Computed values

## Al2InSc2N5 (space group Imm2, No. 44), (010)-oriented surface, film thickness 8.8 Å
HSE06 results
computed E_gap: 2.73 eV

## Ag2Ba (space group P6/mmm, No. 191), (11-20)-oriented surface, film thickness 12.0 Å
HSE06 results
computed E_gap: 0.00 eV

## InAu4Sc2Mg, (11-20) slab, approx. thickness: 12 Å, orientation: {110} (parent cubic basis), substitution: Ga for outermost In
optB88-vdW results
computed E_gap: 0.00 eV

## BaSrTiMnSe6 (space group P3m1)
PBEsol+DMFT results
computed E_gap: 0.00 eV

## Sb6S4Se2Te3 (space group Cm), sheet, 1 layer
HSE12s results
computed E_gap: 1.00 eV

## La3Cu2Sn2 (space group Immm)
LDA results
computed E_gap: 0.00 eV

## SbAs3P12 (space group R3m, No. 160)
HSE06+D3(BJ) results
computed E_gap: 0.00 eV

## InHg2LiS4 (space group Pmn21, No. 31)
PBEsol+D3(BJ) results
computed E_gap: 1.05 eV